Calculated properties

crystal; symmetry; case; functional; result
NiAs-type scandium monotelluride; P63/mmc; under uniaxial strain of -2% in the [1-100] direction; DFT-LDA; "density of states within about 0.2 eV of the Fermi level 0.785 states/eV per atom; mean Fermi velocity 3.245 10⁵ m/s; uniaxial stress, positive in tension -1.447 GPa"
Ca1 Ni2 Zr2; I4/mmm; in the unit cell of CaZr2Ir2; rev-vdW-DF2; density of states within about 0.2 eV of the Fermi level 0.859 states/eV per atom